monoclinic Mn4Co8Al2SnSi in C2/m, No. 12 / DFT (r2SCAN) / density of states within about 0.4 eV of the Fermi level: 0.495 states/eV per atom / spin polarisation near the Fermi level: 40.38 % / largest spin moment on one atom: 3.186 μB
orthorhombic NbPdSi in Pnma, No. 62, (110) face, 8.1 Å slab / PET-OMAD-S (machine-learned potential) / surface energy: 2.4 J/m²
ferroelectric lithium tantalate, point defect Nb_Li, 1 out of 8 / vdW-DF2 (remark: doubtful: it includes the strain energy of another functional's geometry) / substitution energy: 3.7 eV
Sc3BiTe2 in Immm / DFT (PBEsol) / elastic Debye temperature: 258.3 K
MoSi2-type Au2Al / SevenNet-l3i5 (machine-learned potential) / formation energy: -0.3 eV per atom; vs experiment: Au2Al (γ): formation enthalpy -104.7 kJ/mol
orthorhombic Li2SOH2 in Pmn21, No. 31 / DFT (PBEsol) / hole mass (harmonic mean over directions): 0.847 m_e / shear modulus (Hill average): 11.14 GPa / Young's modulus (Hill average): 30.04 GPa / highest zone-centre vibration of the computed cell: 3584 cm⁻¹ / energy of mixing from LiOH and LiSH in the Ama2 structure: 22.19 meV/atom / Poisson's ratio (Hill average): 0.348
tetragonal VNi6In in P4/mmm, No. 123 / mBEEF / density of states within about 0.4 eV of the Fermi level: 0.656 states/eV per atom
cubic CaYPt2 in Fm-3m, No. 225, (110) face, 4.9 Å slab / DFT (r2SCAN) / mean distance to the nearest neighbour: 2.803 Å / distance between the film's outermost nuclei: 3.065 Å / shortest distance between two atoms: 2.765 Å
orthorhombic CaFeGaO4 in Cmcm, No. 63, neutral point defect V_O (4-fold site), supercell size: 28 atoms / DFT (PBEsol) (remark: doubtful: the moment doesn't fit the electron count, so bands are partly filled on this k-mesh) / net spin moment of the cell: 0.765 μB / largest spin moment on one atom: 3.549 μB
rhombohedral SrSnH6 in R-3, No. 148 / HSE03 / median energy of the optical transitions: 6.550 eV
monoclinic CaGe2O5, point defect Ir_Ca, 1 out of 4 / DFT (r2SCAN) / calculated gap between filled and empty levels: 1.247 eV
Sc3HfTiN4 in C2/m / hybrid DFT (HSE06) / density of states within about 0.4 eV of the Fermi level: 0.263 states/eV per atom / energy of mixing from Sc3Hf2N4 and Sc3Ti2N4 in the R-3m structure: 8.877 meV/atom
tetragonal NbRh2Pd in P4/mmm, No. 123, point defect Zn_Pd, 1 out of 8 / WC (remark: doubtful: it includes the strain energy of another functional's geometry) / substitution energy: -0.2 eV
monoclinic WMo3Se2Te6 in Cm, No. 8, neutral point defect Mo_Te (site 5 of 6), supercell size: 24 atoms, reference: pure elements / BEEF-vdW (remark: doubtful: it includes the strain energy of another functional's geometry) / formation energy: 3.8 eV
orthorhombic Hf5In3 in Cmmm, No. 65, neutral point defect V_Hf (site 1 of 3), In-rich limit, 32-atom supercell / DFT (r2SCAN) / formation energy: 1.5 eV
cubic LaN2 in Fm-3m, No. 225 / DFT (PBEsol) / density of states within about 0.2 eV of the Fermi level: 1.363 states/eV per atom / mean Fermi velocity: 3.063 10⁵ m/s